{"compound": "NbW4", "space_group": "I4/m", "method": "OFR2", "density of states N(E) averaged over approximately EF ± 0.4 eV [states/eV per atom]": 0.408}
{"compound": "Zr2ZnGa3", "space_group": "R-3m", "system": "Ti substituting for Zr, 1 in 8", "method": "MGGAC", "density of states N(E) averaged over approximately EF ± 0.4 eV [states/eV per atom]": 0.447}
{"compound": "orthorhombic In4 Mg1 N8 Si2 Zn1", "space_group": "Amm2, #38", "method": "DFT-r2SCAN", "average volume per atom [A^3/atom]": 13}
{"compound": "triclinic Cs1 Li2 O4 Rb1 Si1", "space_group": "P-1, #2", "method": "DFT-PBEsol", "Rb2Li2SiO4–Cs2Li2SiO4 mixing energy (P-1 endmembers as reference) [meV per atom]": -4.348}
{"compound": "orthorhombic Cd2 S2 Te1 Zn1(100)", "space_group": "Imm2, #44", "system": "t_film = 8.3 Å", "method": "DFT-r2SCAN", "E_vac − E_CBM [eV]": 3.9}
{"compound": "orthorhombic Al1 Co2 Ga3 Hf4 Ir4 Ni2", "space_group": "Fmm2, #42", "method": "MACE-MPA-0 (machine-learned potential)", "remark": "doubtful: it relaxed to a cell whose proportions differ from the given one's by over 8%", "θD from the mean sound velocity [K]": 252.9}
{"compound": "Au3Cu4", "space_group": "Fmmm", "method": "DFT-PBEsol", "remark": "doubtful: it relaxed to a cell whose proportions differ from the given one's by over 8%", "average volume per atom [A^3/atom]": 14}
{"compound": "monoclinic Cu2 In5 Sr1(010)", "space_group": "C2/m, #12", "system": "t_film = 7.8 Å", "method": "HSE12", "remark": "doubtful: it includes the strain energy of another functional's geometry", "specific surface energy [J/m²]": 0.8}